DFT results

[r2SCAN] BaCO3 (P63mc): net magnetic moment μ = 0.00 μB/atom
[r2SCAN+rVV10] K3Au(N3)2 (P-3m1): net magnetic moment μ = 0.00 μB/atom
[r2SCAN+U] copper manganese vanadium oxide CuMnVO5 (C2/c): net magnetic moment μ = 0.00 μB/atom
[r2SCAN+rVV10] ZrCCl8 (P-1): net magnetic moment μ = 0.00 μB/atom
[HSE06] KAlTe2 (C2/c): net magnetic moment μ = 0.00 μB/atom
[r2SCAN+D4] (P4N4Br8)(BrCl)2 (P-1): net magnetic moment μ = 0.00 μB/atom
[r2SCAN] Y6Ni9Zn14 intermetallic (Fm-3m): net magnetic moment μ = 0.00 μB/atom
[r2SCAN+U] magnesium nickel fluoride MgNi2F9 (P1) (remark: the magnetic order is undecided): net magnetic moment μ = 0.08 μB/atom
[r2SCAN] LaPtCd intermetallic (P-62m): net magnetic moment μ = 0.00 μB/atom
[HSE06] double perovskite Pb2MgTeO6 (R-3): net magnetic moment μ = 0.00 μB/atom
[r2SCAN+rVV10] PtI2 (P42/m): net magnetic moment μ = 0.00 μB/atom
[r2SCAN] Na2ZnP2O7 (P42/mnm): net magnetic moment μ = 0.00 μB/atom
[r2SCAN] iron oxide Fe3O4 (I41md): net magnetic moment μ = 0.57 μB/atom [measured: Fe3O4 (inverse spinel, Fd-3m): saturation moment per atom 0.586 μB (low temperature)]
[r2SCAN] LiTlO2 (I-42d): net magnetic moment μ = 0.00 μB/atom
[HSE06] lithium thallium fluoride LiTl3F6 (Fm-3m): net magnetic moment μ = 0.00 μB/atom
[r2SCAN+U] manganese vanadium oxide Mn7V2O10 (P-1) (remark: the magnetic order is undecided): net magnetic moment μ = 0.26 μB/atom
[PBE] α-quartz BeF2 (P3121): net magnetic moment μ = 0.00 μB/atom
[r2SCAN] V2CP MAX phase: net magnetic moment μ = 0.00 μB/atom
[r2SCAN] ThCr2Si2-type SrCo2Si2: net magnetic moment μ = 0.00 μB/atom
[r2SCAN+U] La3Br7 (Im-3m): net magnetic moment μ = 0.00 μB/atom
[r2SCAN] beryllium indium sulfide BeIn2S4 (I-4): net magnetic moment μ = 0.00 μB/atom
[r2SCAN0] NaLi(BF4)2 (C2/m): net magnetic moment μ = 0.00 μB/atom
[HSE06] Li2Be(NH2)4 (I-42m): net magnetic moment μ = 0.00 μB/atom
[r2SCAN] K3Mn(CO3)As (P21): net magnetic moment μ = 0.00 μB/atom